{"compound": "ScMgGa2 (001) surface", "space_group": "P4/mmm", "system": "top layer a half layer of ScMg, then 2 Ga", "method": "r²SCAN", "outer atoms move out from slab middle (Sc) [Å]": -0.51, "outer atoms move out from slab middle (Mg) [Å]": -0.64}
{"compound": "SnS (tin monosulfide)", "space_group": "P2_12_12_1", "system": "(100) facet, top layer Sn, then Sn and S", "method": "r²SCAN+rVV10", "outer atoms move out from slab middle (Sn) [Å]": -0.21}
{"compound": "Ti5C4O", "space_group": "R-3m", "system": "(10-110) surface, ending in Ti5C4O over Ti5C4O", "method": "r²SCAN", "outer atoms move out from slab middle (C) [Å]": 0.05, "outer atoms move out from slab middle (O) [Å]": -0.07}
{"compound": "C12H10Eu2O16 (1-10) surface", "space_group": "P-1", "system": "top layer H, then a half layer of O and H", "method": "r²SCAN+rVV10", "outer atoms move out from slab middle (H) [Å]": -0.40}
{"compound": "NiAs-type CrTe", "space_group": "P63/mmc", "system": "(10-10) surface, ending in Te over 2 Cr", "method": "r²SCAN", "outer atoms move out from slab middle (Te) [Å]": 0.00}
{"compound": "AgMg2AlSe4 (101) surface", "space_group": "I-42m", "system": "top layer a half layer of Ag, then Se", "method": "r²SCAN+rVV10", "outer atoms move out from slab middle (Ag) [Å]": -1.04}
{"compound": "Hf (hafnium)", "space_group": "P6/mmm", "system": "(0001) facet, top layer a half layer of Hf, then 2 Hf", "method": "r²SCAN", "outer atoms move out from slab middle (Hf) [Å]": -0.28}
{"compound": "LaAg2", "space_group": "Imma", "system": "(001) surface, ending in 2 Ag over La", "method": "r²SCAN", "outer atoms move out from slab middle (Ag) [Å]": -0.06}
{"compound": "Ba2CoUO6", "space_group": "Fm-3m", "system": "(111) surface, ending in half a plane of Co over BaO3", "method": "r²SCAN+U", "outer atoms move out from slab middle (Co) [Å]": -0.66}
{"compound": "CdSb2 (110) surface", "space_group": "I4_122", "system": "top layer a half layer of Cd, then 2 Sb", "method": "r²SCAN+rVV10", "outer atoms move out from slab middle (Cd) [Å]": -0.87}
{"compound": "NbAu (110) surface", "space_group": "Cmme", "system": "top layer NbAu, then NbAu", "method": "r²SCAN", "outer atoms move out from slab middle (Nb) [Å]": -0.22, "outer atoms move out from slab middle (Au) [Å]": -0.03}
{"compound": "eta-Ta2N3 (001) surface", "system": "top layer Ta, then N", "method": "r²SCAN", "outer atoms move out from slab middle (Ta) [Å]": -0.75}
{"compound": "YPS (101) surface", "space_group": "Pnma", "system": "top layer Y, then Y and S", "method": "r²SCAN", "outer atoms move out from slab middle (Y) [Å]": -0.34}
{"compound": "ZrSnTe (100) surface", "space_group": "P4/nmm", "system": "top layer ZrSnTe, then ZrSnTe", "method": "r²SCAN", "outer atoms move out from slab middle (Zr) [Å]": -0.45, "outer atoms move out from slab middle (Sn) [Å]": 0.26, "outer atoms move out from slab middle (Te) [Å]": 0.03}
{"compound": "BaAg5 (10-11) surface", "space_group": "P6/mmm", "system": "top layer a half layer of Ag, then Ag and BaAg2", "method": "r²SCAN", "outer atoms move out from slab middle (Ag) [Å]": -0.20}
{"compound": "magnetoplumbite-type strontium hexaaluminate (10-12) surface", "system": "top layer O (out of AlO), then a half layer of Al, AlO, O, 3 Al, Al2O8, O, 5 O, Sr, Al (out of AlO) and Al3O2", "method": "r²SCAN", "outer atoms move out from slab middle (O) [Å]": -0.72}
{"compound": "Mo3Si4 (101) surface", "space_group": "I4/mmm", "system": "top layer Si, then Mo, Si, Mo, Si and Mo", "method": "r²SCAN", "outer atoms move out from slab middle (Si) [Å]": -0.16}
{"compound": "Sn3GeTe4 (11-20) surface", "space_group": "R3m", "system": "top layer a half layer of Sn2Te2, then SnGeTe2", "method": "r²SCAN+rVV10", "outer atoms move out from slab middle (Te) [Å]": -0.09, "outer atoms move out from slab middle (Sn) [Å]": -0.23}
{"compound": "Gd6IrO12 (11-20) surface", "space_group": "R-3", "system": "top layer Gd, then O", "method": "r²SCAN", "outer atoms move out from slab middle (Gd) [Å]": -0.20}
{"compound": "BiZrO4 (01-1) surface", "space_group": "P-1", "system": "top layer O, then O and O", "method": "r²SCAN", "outer atoms move out from slab middle (O) [Å]": -0.69}
{"compound": "ZrS2 (zirconium disulfide)", "space_group": "R-3m", "system": "(0001) facet, top layer S, then Zr, S and S", "method": "r²SCAN+rVV10", "outer atoms move out from slab middle (S) [Å]": 0.01}
{"compound": "wurtzite indium phosphide (10-10) surface", "space_group": "P6_3mc", "system": "top layer InP, then InP", "method": "r²SCAN+rVV10", "outer atoms move out from slab middle (In) [Å]": -0.52, "outer atoms move out from slab middle (P) [Å]": 0.24}
{"compound": "La3FeAlS7 (10-10) surface", "space_group": "P6_3", "system": "top layer a half layer of Fe, then S", "method": "r²SCAN", "outer atoms move out from slab middle (Fe) [Å]": -0.70}
{"compound": "BaZr(BO3)2 (barium zirconium borate)", "space_group": "R-3c", "system": "(10-14) facet, top layer O, then B, O, O and BaZr", "method": "r²SCAN", "outer atoms move out from slab middle (O) [Å]": -1.90}
{"compound": "SrZnO2 (strontium zinc oxide)", "space_group": "Pnma", "system": "(001) facet, top layer O, then SrZn", "method": "r²SCAN", "outer atoms move out from slab middle (O) [Å]": -0.20}
{"compound": "ZnGa4As4S (11-20) surface", "space_group": "R3m", "system": "top layer ZnGa4As4S, then ZnGa4As4S", "method": "r²SCAN", "outer atoms move out from slab middle (Zn) [Å]": -0.59, "outer atoms move out from slab middle (Ga) [Å]": -0.42, "outer atoms move out from slab middle (As) [Å]": 0.28, "outer atoms move out from slab middle (S) [Å]": -0.15}
{"compound": "TiTaO4 (010) surface", "space_group": "Cmmm", "system": "top layer O, then TiTaO2", "method": "r²SCAN", "outer atoms move out from slab middle (O) [Å]": 0.04}
{"compound": "Ag3F8 (010) surface", "space_group": "P2_1/c", "system": "top layer F, then Ag and F", "method": "r²SCAN", "outer atoms move out from slab middle (F) [Å]": 0.57}
{"compound": "LiYW2O8 (lithium yttrium tungstate)", "space_group": "P2/c", "system": "(100) facet, top layer a half layer of Li, then O", "method": "r²SCAN", "outer atoms move out from slab middle (Li) [Å]": -0.55}
{"compound": "TmRuB2 (001) surface", "space_group": "Pnma", "system": "top layer Ru, then Tm", "method": "r²SCAN", "outer atoms move out from slab middle (Ru) [Å]": -0.21}
{"compound": "TaSe2 (tantalum diselenide)", "space_group": "R-3m", "system": "(10-110) facet, top layer a half layer of Se, then Ta", "method": "r²SCAN+rVV10", "outer atoms move out from slab middle (Se) [Å]": -0.01}
{"compound": "Rb2PdI6", "space_group": "Fm-3m", "system": "(100) surface, ending in half a plane of Rb over I", "method": "r²SCAN+rVV10", "outer atoms move out from slab middle (Rb) [Å]": -0.51}